First-principles data

| Compound | Case | Method | Remark | ¹⁷O C_Q [MHz] |
|---|---|---|---|---|
| low-density amorphous structure of InGaZnO₄ at 5.24 grams per cubic centimetre | O atom (bonded to 2 In and 1 Ga; 3.49 Å from the defect) at interstitial H (charge -1; as H on metal; nearest metals Zn at 1.7 Å, Zn at 1.8 Å, Ga at 3.3 Å, In at 3.5 Å and In at 3.6 Å) | HSE06 on r2SCAN geometries | such values missed their lab check; a learned potential made the glass; usually not the lowest form at this charge; includes a lasting rearrangement of the glass | 5.56 |